RPBE//rev-vdW-DF2 run on *CH2CF2 → *CHCF2 + *H over Ir(111) finished: activation barrier from the adsorbed reactant = 0.44 eV, energy of the transition state relative to the gas-phase reactant = -0.12 eV
rev-vdW-DF2 run on the reaction RuO(dmbd)* → RuO* + dmbd* on Ru(10-11), dmbd: 2,3-dimethylbutadiene (remark: this method missed its lab check; the barrier may be far too high, as the path may not begin at the reactant's lowest pose; an earlier saddle may be higher; only an estimate, as no saddle converged) finished: activation barrier from the adsorbed reactant = 1.40 eV
r²SCAN+rVV10//rev-vdW-DF2 run on the reaction cyclo[CH(SiI3)CHCHCHCH]* → (Cp)* + SiI3* on Si-terminated NiSi2(111) (remark: the same calculation in rev-vdW-DF2 missed its lab check; a lower path, on which other bonds change too, may exist) finished: activation barrier from the adsorbed reactant = 1.73 eV, energy of the transition state relative to the gas-phase reactant = -0.10 eV
optB88-vdW//rev-vdW-DF2 run on CH2NC* dissociation into CHNC* + H* on ScSi(010) (Sc/Si termination, c < a < b setting) (remark: the same calculation in rev-vdW-DF2 missed its lab check) finished: activation barrier from the adsorbed reactant = 1.13 eV
optB88-vdW//rev-vdW-DF2 run on surface decomposition of Rh(CH2CHCH2)* to Rh* + CH2CHCH2* over Rh(111) (remark: the same calculation in rev-vdW-DF2 missed its lab check) finished: activation barrier from the adsorbed reactant = 0.41 eV
rev-vdW-DF2 run on dissociation of adsorbed NHN into adsorbed NH and adsorbed N on the N-terminated (10-11) surface of ε-TaN (remark: this method missed its lab check) finished: activation barrier from the adsorbed reactant = 0.81 eV
rev-vdW-DF2 run on Br ligand detachment on Al-terminated Al3Ta(110) (Al(N(CH3)2)Br → Al(N(CH3)2) + Br, all species adsorbed) (remark: this method missed its lab check; the top lies below the separated reactants or products) finished: activation barrier from the adsorbed reactant = 0.62 eV
optB88-vdW//rev-vdW-DF2 run on reaction Al(EtCp)(CH3)* → Al(EtCp)* + CH3* on Al/Co-terminated CoAl(110) (remark: the same calculation in rev-vdW-DF2 missed its lab check; a much lower path may exist) finished: activation barrier from the adsorbed reactant = 1.49 eV
rev-vdW-DF2 run on *CH3CHOH → *CH3CHO + *H over Mo(110) (remark: this method missed its lab check) finished: activation barrier from the adsorbed reactant = 0.54 eV
rev-vdW-DF2 run on bond cleavage in Mo(NH)(OH)Cl* yielding Mo(NH)(OH)* and Cl* on the Mo/N-terminated (001) facet of β-phase Mo2N (remark: this method missed its lab check) finished: activation barrier from the adsorbed reactant = 0.09 eV
r²SCAN+rVV10//rev-vdW-DF2 run on the reaction Rh(acac)3* → Rh(acac)2* + acac* on Al/Rh-terminated RhAl(110), acac: acetylacetonate (remark: the same calculation in rev-vdW-DF2 missed its lab check; DFT didn't follow the whole path) finished: activation barrier from the adsorbed reactant = 0.51 eV, energy of the transition state relative to the gas-phase reactant = -0.87 eV
r²SCAN+rVV10//rev-vdW-DF2 run on SiHCH3* dissociation to SiCH3* + H* on the CoSi(100) surface exposing both Co and Si (remark: the same calculation in rev-vdW-DF2 missed its lab check; the slab's lower magnetic state isn't used; the top lies below the separated reactants or products) finished: activation barrier from the adsorbed reactant = 0.25 eV